Crystal & Case & Method & Shortest nonbonded Si···F distance between adsorbate Si and surface F [Å] & Largest Δd(Si-Si) on adsorption [Å] & Largest change in Si–Cl bond distance upon adsorption [Å] \\
\hline
Si$_{2}$Cl$_{6}$ on the fluorinated anatase TiO$_{2}$(101) surface, terminal F 5.2 nm⁻², bridging F 5.2 nm⁻² & associative (non-dissociative) adsorption at 0.86 nm⁻² & r²SCAN+rVV10 & 3.07 & 0.036 & 0.007 \\